DFT results

formula & space group & system & method & remark & result \\
\hline
Bi4As2TeSe3 & Cm & - & MACE-MPA-0 (machine-learned potential) & - & lowest optical phonon at the zone centre (negative if imaginary) 31.76 cm⁻¹ \\
Sn2Si7C & R3m & +0.75% biaxial strain in the (0001) plane & HSE06 & - & calculated band gap 0.0 eV \\
BeHg3S4 & P-43m & - & r2SCAN & - & hole mass (harmonic mean over directions) 0.885 m_e; highest zone-centre vibration of the computed cell 464.4 cm⁻¹ \\
Ge4SSeTe2 & R3m & biaxially strained by -1% in the (0001) plane & r2SCAN & - & calculated band gap 0.3 eV \\
HfNbN2 & P63/mmc & - & optPBE-vdW & - & volume 11 Å³/atom \\
BeMg3TeS3 & Cm & - & r2SCAN & - & mean electronic relative permittivity 4.499; long-wavelength refractive index (mean over directions) 2.121 \\
BeInAlTeSe3 & P1 & at 1.5 GPa & PBEsol & - & volume 24 Å³/atom \\
Sc4Fe3Ru & Im-3m & - & HSE06 & doubtful: the cell isn't fully relaxed & density of states within about 0.4 eV of the Fermi level 0.305 states/eV per atom; spin polarisation near the Fermi level 63.41 %; highest zone-centre vibration of the computed cell 287.6 cm⁻¹; largest spin moment on one atom 3.245 μB; energy of mixing from ScFe and ScRu in the Pm-3m structure -141.4 meV/atom \\